Formula & Functional & Remark & Relative stability of substitutional Zr (energy above the lowest-energy Zr state there) [eV] & Relative energy of the substitutional Zr–vacancy pair on Cu sites, referenced to the most stable Zr state there [eV] & Energy of the Zr interstitial/interstitialcy relative to the lowest-energy Zr configuration there [eV] \\
\hline
diffusive transport of zirconium along the Σ3[1-10](112) symmetric tilt GB in copper (fcc) & DFT-r2SCAN & this method missed its lab check & 0.00 & 0.33 & 1.01 \\